First-principles data

## Y-Cu-Au compound Y2Cu3Au [Fmmm, orthorhombic]
DFT-r2SCAN results
minimum Cu–Cu interatomic distance: 2.41 Å
minimum copper–gold bond distance d_min: 2.57 Å
minimum yttrium–copper bond distance d_min: 2.98 Å
minimum yttrium–gold bond distance d_min: 3.06 Å

## Mg2Ir3Si [R-3m]
DFT-r2SCAN results
worst-axis ρ_0λ: 18.0 ×10⁻¹⁶ Ω m²

## C4H6N6O [Cc]
r2SCAN + spin-orbit coupling results
spin splitting of the valence band: 0.00 meV
conduction-band spin splitting: 0.00 meV

## lutetium plutonium nitride Lu4PuN5 [I4/mmm, tetragonal]
DFT-r2SCAN results
Lu 5d partial density of states at the Fermi level per eV per Lu atom: 0.029
Lu 4f partial density of states at the Fermi level per eV per Lu atom: 0.001
Pu 6d partial density of states at the Fermi level per eV per Pu atom: 0.081
Pu 5f partial density of states at the Fermi level per eV per Pu atom: 0.21
N 2p partial density of states at the Fermi level per eV per N atom: 0.014

## V-Pd-Au compound VPdAu6 [P4/mmm, tetragonal]
DFT-r2SCAN results
cell volume per atom: 17 Å3/atom

## cadmium telluride
DFT-HSE06 results
computed direct band gap: 1.57 eV
computed band gap in the presence of spin-orbit coupling: 1.27 eV
computed lowest direct energy gap with spin–orbit effects: 1.27 eV
measured: band gap 1.47 eV (direct), band gap 1.45 eV (bulk)

## praseodymium zinc germanide Pr2Zn6Ge3 [P-62m, hexagonal]
DFT-r2SCAN results
bare Drude plasma energy: 1.79 eV
minimum Drude plasma frequency over polarization directions: 1.62 eV
lowest plasmon frequency: 14.25 eV
solar-weighted absorptance of an optically thick sample: 42 %
visible light transmittance of a 10 nm film: 10 %
bandwidth of hyperbolic dispersion: 0.00 eV

## thallium cerium plutonium oxide Tl4CePu3O12 [C2/m, monoclinic]
r2SCAN+U results
cell volume per atom: 16 Å3/atom

## ScIn2CrO6 [R3]
r2SCAN+U results
bulk modulus K: 189 GPa

## sodium copper magnesium sulfide NaCuMgS2 [P2/c, monoclinic]
DFT-r2SCAN results
cell volume per atom: 21 Å3/atom

## potassium thallium molybdenum fluoride K2TlMoF6 [P2_1/c, monoclinic]
r2SCAN+U results
convex hull distance ΔE_hull: 10 meV per atom
ρ: 4.48 g/cm^3
ΔE_f with SOC: -2.739 eV atom⁻¹

## Pd-Pt-Sn compound PdPt9Sn2 [P4/mmm, tetragonal]
DFT-r2SCAN results
Im ε_inter at ħω = 0.5 eV: 105
Im ε_inter at ħω = 0.75 eV: 49
Im ε_inter at ħω = 1 eV: 34
Im ε_inter at ħω = 1.25 eV: 38
Im ε_inter at ħω = 1.5 eV: 39
Im ε_inter at ħω = 2 eV: 27

## potassium calcium tin bromide K2CaSnBr6 [R3, rhombohedral]
r2SCAN+rVV10 results
minimum calcium–bromine bond distance d_min: 2.86 Å
minimum tin–bromine bond distance d_min: 2.94 Å
minimum potassium–bromine bond distance d_min: 3.23 Å

## C12H20CuN10O6 [P-1, triclinic]
r2SCAN+rVV10 results
⟨V_Bader⟩(Cu): 10.2 Å³
⟨V_Bader⟩(C): 8.7 Å³
⟨V_Bader⟩(O): 15.5 Å³
⟨V_Bader⟩(N): 11.4 Å³
⟨V_Bader⟩(H): 5.0 Å³

## Si2C2H3Cl5 [P-1]
r2SCAN+rVV10 shifted to the HSE06 gap results
photon energy hν at the 1 per micron onset of direct absorption: 6.67 eV
computed absorption onset relative to the band gap: 0.22 eV
photon energy hν at the 10 per micron onset of direct absorption: 7.64 eV
589 nm absorption coefficient due to k-conserving transitions: 0.00 per μm
limiting efficiency of a 0.5-micrometre-thick solar cell based on the direct absorption spectrum: 0.0 %

## Hf-Ga-Al compound Hf3Ga3Al [Cmcm, orthorhombic]
DFT-r2SCAN results
mean imaginary dielectric constant ε₂ due to interband transitions at wavelengths of 800 to 2500 nm: 25

## CuNiS2 [Cmc21]
DFT-r2SCAN results
heat of formation: -0.4 eV atom⁻¹

## MnP-type nickel germanide
DFT-r2SCAN results
⟨V_Bader⟩(Ni): 11.9 Å³
⟨V_Bader⟩(Ge): 14.7 Å³

## Ta-Cr compound Ta3Cr [P4/mmm, tetragonal]
DFT-r2SCAN results
modulus of the Cr atomic spin moment with SO coupling: 0.75 Bohr magnetons

## Mn12Ge4N3 [P4/m, tetragonal]
DFT-r2SCAN results
density of states at the Fermi level: 0.52 per eV per atom

## Li-La-Pd-Sn compound LiLaPdSn [F-43m, cubic]
DFT-r2SCAN results
computed direct band gap: 0.76 eV
computed band gap in the presence of spin-orbit coupling: 0.30 eV

## Mg8NiAg2 [C2/m]
DFT-r2SCAN results
Ni 3d partial density of states at the Fermi level per eV per Ni atom: 0.51
Ag 4d partial density of states at the Fermi level per eV per Ag atom: 0.020

## Mg-Pt-Zn compound Mg5Pt4Zn4 [I4/m, tetragonal]
DFT-r2SCAN results
optical absorption per unit volume of a small spherical particle in water between 400 and 700 nm: 19 μm²/μm³
optical absorption per unit volume of a small spherical particle in water between 700 and 1350 nm: 3.3 μm²/μm³

## Ca-Mg-Cu compound CaMgCu [P2_1/c, monoclinic]
DFT-r2SCAN results
optical absorption per unit volume of a small spherical particle in water between 400 and 700 nm: 33 μm²/μm³
optical absorption per unit volume of a small spherical particle in water between 700 and 1350 nm: 3.1 μm²/μm³